Simulation summary

Compound  System  Theory  Remark  Result
ScF3(100) at its fivefold site  ligand transfer F* + BBr3 → Br* + BFBr2, which hands Br to a top Sc atom (originally bonded to 5 F), 1.62 nm² cell  transition-state theory on ωB97M-V//r2SCAN+rVV10  r2SCAN+rVV10 missed its lab check on barriers; a higher saddle may lie on the way; a lower path may exist; the products lie above the transition state; the saddle covers only a later part of the step  log10 of the unimolecular rate constant in s⁻¹ at 150 °C, adsorbed state to transition state 9.3; log10 of the unimolecular rate constant in s⁻¹ at 250 °C, adsorbed state to transition state 10.0; log10 of the unimolecular rate constant in s⁻¹ at 350 °C, adsorbed state to transition state 10.4
bare Si(001) slab with 2×1 surface periodicity  reaction H2O(g) → OH* + H* (dissociative adsorption) at facing atoms of two dimer rows (bare Si and bare Si), slab area 2.36 nm² per cell  transition-state theory on RPBE//r2SCAN+rVV10  r2SCAN+rVV10 missed its lab check on barriers; a state with two lone dangling bonds may have a lower, spin-polarized form  common logarithm of the rate coefficient in s⁻¹ for reaction from the adsorbed state at T = 800 °C 9.8; common logarithm of the rate coefficient in s⁻¹ for reaction from the adsorbed state at T = 1000 °C 10.3
β-Si₃N₄(0001) surface without terminating groups  etch step *NH2 + *NH → *N + NH3(g) (NH3 forming from NH2 and a neighbouring NH; once the site has reacted with 3 HBr), supercell cross-section 1.50 nm²  transition-state theory on r2SCAN+rVV10  not checked against measurements; the initial surface may have a lower form; the products lie above the transition state; the surface is metastable, as it has a lower form  log (base 10) of the elementary rate constant for barrier crossing, in 1/s, at a temperature of 25 °C -3.5; log (base 10) of the elementary rate constant for barrier crossing, in 1/s, at a temperature of 250 °C 3.7; log (base 10) of the elementary rate constant for barrier crossing, in 1/s, at a temperature of 600 °C 7.5
Ge(111) with a single hydrogen atom chemisorbed on each first-layer germanium atom  etch step (*Ge)GeHCl2 → *GeCl + GeHCl(g) (GeHCl leaving), supercell cross-section 1.25 nm²  transition-state theory on r2SCAN+rVV10  this method missed its lab check on barriers; a lower path may exist; the products lie above the transition state; the saddle may be that of another motion  log (base 10) of the elementary rate constant for barrier crossing, in 1/s, at a temperature of 25 °C -9.6; log (base 10) of the elementary rate constant for barrier crossing, in 1/s, at a temperature of 250 °C 0.5; log (base 10) of the elementary rate constant for barrier crossing, in 1/s, at a temperature of 600 °C 5.9